First-principles data

Ga₄BAs₃Sb₂ (R3m), neutral boron antisite on the gallium site (B(Ga)) (site 1 of 4), vs. pure elements, 40 atoms/cell
functional: r2SCAN+D3(BJ)
remark: doubtful: it includes the strain energy of another functional's geometry
formation enthalpy: 2.04 eV

CuAu5Sn4, (110) film, about 12 Å thick
functional: r2SCAN
work function: 4.36 eV

La3RhAl3Ge2 (P-62m), (10-10) surface, 12.5 Å film
functional: PBEsol
density of states N(E) averaged over approximately E_F ± 0.2 eV: 0.540 states/eV per atom

Ba3Al2Ge2 (Immm), (100) surface, 8.6 Å film
functional: PBEsol
surface energy σ: 0.79 J/m^2

CsCuF₃ (I4/mcm), neutral missing fluorine atom (v(F)) (6-fold site), 30-atom host supercell
functional: HSE06
density of states N(E) averaged over approximately E_F ± 0.4 eV: 0.164 states/eV per atom

Ba₂SrIn₂As₄ (010) (C2/m), 4.3 Å thick layer
functional: PBEsol
average nearest-neighbour interatomic distance: 2.733 angstrom
slab thickness d between the centres of the outermost atoms: 2.594 angstrom
minimum atomic pair distance r_min: 2.372 angstrom

Ni3Cu2Ga (P-3m1), (11-20) surface, 7.9 Å film
functional: LDA
density of states N(E) averaged over approximately E_F ± 0.2 eV: 0.505 states/eV per atom

AgInBi (001) (Immm), 17.6 Å thick layer
functional: HISS
work function: 4.39 eV

Rb2AgNbSe4 (Fddd), (100) surface, 7.5 Å film
functional: r2SCAN
work function: 3.84 eV

CrIr4, (110) film, about 8 Å thick ({210} on the underlying cubic axes), with Ni for the outermost Ir
functional: PBEsol
work function: 4.92 eV

UPTe (I4/mmm), (100) surface, 4.0 Å film
functional: HSE06
remark: doubtful
work function: 4.49 eV

Ti₃SiC (Pnma)
functional: N12
density of states N(E) averaged over approximately E_F ± 0.4 eV: 0.678 states/eV per atom

Cu₂ZnSiS₄ (Pmn2₁), substitutional cadmium impurity at the copper site (Cd(Cu)), 1 out of 8
functional: r2SCAN
theoretical largest spacing between adjacent energy levels near the Fermi level: 1.476 eV
theoretical E_LUMO − E_HOMO: 0.000 eV
experimental value: undoped Cu2ZnSiS4 (orthorhombic, wurtzite-derived, Pmn21): band gap = 3.25 eV

Ba2ScO4 (I4/mmm)
functional: PBEsol
bulk modulus B_0: 101 GPa

HfTiCu₃ (100) (P4/nmm), 7.9 Å thick layer
functional: r2SCAN
work function: 3.80 eV

Mg₅ZnGa₆ (001) (Immm), 6.3 Å thick layer
functional: r2SCAN
surface energy σ: 0.74 J/m^2

CrFeAs (P6̄2m), substitutional tungsten impurity at the chromium site (W(Cr)), 1 out of 9
functional: PBEsol
remark: not the ground state
a: 5.929 angstrom
c: 3.644 angstrom
⟨d⟩ from the doped site to its 15 NNs: 2.778 angstrom
volumetric strain based on volume per atom: 0.997 %

WSnS₂Se₂ (Cm), two-dimensional structure, 1L
functional: r2SCAN+SOC
density of states N(E) averaged over approximately E_F ± 0.2 eV: 0.306 states/eV per atom

ordered In₀.₈Ga₀.₂As (100) (I4̄m2), 8.5 Å thick layer
functional: HSE06
average nearest-neighbour interatomic distance: 2.575 angstrom
slab thickness d between the centres of the outermost atoms: 7.104 angstrom
minimum atomic pair distance r_min: 2.440 angstrom

Pb₄SnSe₄Te (010) (Cm), 6.5 Å thick layer
functional: HSE06
CBM depth below vacuum: 3.79 eV

TcBr3 (Pmmn), W substituting for Tc, 25% W
functional: rVV10
density of states N(E) averaged over approximately E_F ± 0.4 eV: 0.814 states/eV per atom

VCo₂Ga₃ (P4/mmm)
functional: r2SCAN
wavenumber of the lowest-lying optical phonon at the Brillouin zone centre (negative if imaginary): 119.3 cm⁻¹

NiAu₃As₈ (R3̄)
functional: LDA
density of states N(E) averaged over approximately E_F ± 0.4 eV: 0.426 states/eV per atom

Mg₃CdS₃Se (Pmmm)
functional: r2SCAN
mean atomic volume: 19.0 Å³ per atom

La₂Pd₃ZnSn₄ (C222)
functional: HSE03
density of states N(E) averaged over approximately E_F ± 0.4 eV: 0.366 states/eV per atom

LaGe2NbO8 (I-4), neutral Nb vacancy, 60-atom cell, from the pure elements
functional: TM
remark: doubtful: it includes the strain energy of another functional's geometry
formation enthalpy: 13.43 eV

Ag₂Ga₂Se₃Po (C2)
functional: HSE06
theoretical largest spacing between adjacent energy levels near the Fermi level: 0.979 eV
theoretical E_LUMO − E_HOMO: 0.979 eV

Ta8Rh (I4/mmm)
functional: PET-OMat-S (machine-learned potential)
bulk modulus B_0: 199 GPa

Li₂ZnHfS₄ (P4̄2m)
functional: r2SCAN
mean atomic volume: 21.5 Å³ per atom

In3NSb2 (I-4m2), Sn substituting for In (next to 4 Sb), 1 in 15
functional: r2SCAN
substitution energy E_sub: 0.36 eV

Ti₄RuAg (P4/mmm)
functional: mBEEF
remark: doubtful: it includes the strain energy of another functional's geometry
enthalpy of formation: -0.34 eV atom⁻¹

BaSc2As2 (I4/mmm), (101) surface, 12.5 Å film
functional: SCAN+rVV10
density of states N(E) averaged over approximately E_F ± 0.2 eV: 1.046 states/eV per atom